Computed values

We ran r2SCAN meta-GGA on Au2Pd3La [P6/mmm, No. 191] and found that its imaginary part of the dielectric constant due to interband transitions at 3 eV is 10 and its imaginary part of the dielectric constant due to interband transitions at 5 eV is 6.1.